DFT results

We ran DFT-HSE06 on a vacant Si site near the boundary between Si2N2O and a Si(001) substrate (3.5 Å deep on the Si side of interface 2, 4 Si bonds at the site) (remark: one site in one model; a nearby site is lower; a lower state of another sort isn't counted; includes a wider rearrangement of the stack; the carrier is trapped on other atoms nearby; not converged with the cell's size; this method missed its lab check) and found that its vertical level above valence band of Si (charge 0 to -1) is 1.37 eV, its relaxation energy after the vertical transition (charge 0 to -1) is 0.53 eV, its vertical level above valence band of Si (charge -1 to 0) is 0.50 eV, its relaxation energy after the vertical transition (charge -1 to 0) is 0.34 eV and its mass-weighted displacement ΔQ between the charge states (0/-1) is 2.4 amu^½ Å.
We ran DFT-HSE06 on a vacant Si site near the boundary between Al2O3 and a Si(001) substrate (3.0 Å into the Si from interface 2, the lower (001) face of Si against Al2O3, at a site bonded to 4 Si) (remark: one site in one model; one charge is only metastable; a nearby site is lower; a lower state of another sort isn't counted; this method missed its lab check; includes rebonding) and found that its vertical level above valence band of Si (charge +2 to +1) is -0.05 eV, its relaxation energy after the vertical transition (charge +2 to +1) is 0.20 eV and its mass-weighted displacement ΔQ between the charge states (+2/+1) is 4.5 amu^½ Å.
When an O vacancy near the nitrided SiO2/Si(001) interface (z = 2.7 Å into a-SiO2 (z = 0 at interface 1), bonding neighbors: 2 Si) is calculated with DFT-HSE06 (remark: one site in one model; one charge is only metastable; this method missed its lab check; includes rebonding), the vertical level above valence band of Si (charge +2 to +1) is 0.24 eV, the relaxation energy after the vertical transition (charge +2 to +1) is 1.45 eV and the mass-weighted displacement ΔQ between the charge states (+2/+1) is 11.3 amu^½ Å.